DFT results

crystal, space group, case, method, remark, result
Hf4SSe4Te3, P1, "neutral selenium-site vacancy (site 2 of 4), 24-atom supercell, elemental reference states", optB88-vdW, doubtful: it includes the strain energy of another functional's geometry, defect formation energy 3.94 eV
HfGe, Fm-3m, -, r2SCAN meta-GGA, -, density of states within about 0.2 eV of the Fermi level 0.219 states/eV per atom; mean Fermi velocity 5.699 10⁵ m/s
CoPt4Ni4, I4/mmm, -, r2SCAN meta-GGA, -, calculated band gap 0.00 eV
(010)-oriented MnRhP surface, Pnma, 3.6 Å thin film, DFT (PBEsol), -, net moment 1.09 μB/atom